{"compound": "CdVO3", "space_group": "P4mm", "method": "SCAN", "electronic density of states near the Fermi level (within about 0.2 eV) [states/eV per atom]": 0.215, "largest local magnetic moment (spin contribution) [Bohr magnetons]": 0.815}
{"compound": "HfZrSeS3O2", "system": "sheet, +2% biaxial strain in its plane", "method": "HSEsol", "calculated Eg (direct) [eV]": 2.564}